Calculated properties

formula, method, remark, thermochemical threshold energy at 0 K [eV]
gas-phase dissociative ionization e⁻ + PCl2(NEt2) → PCl(NEt2)⁺ + Cl + 2 e⁻, r2SCAN-D4//ωB97X-D3(BJ), not checked against measurements, 9.92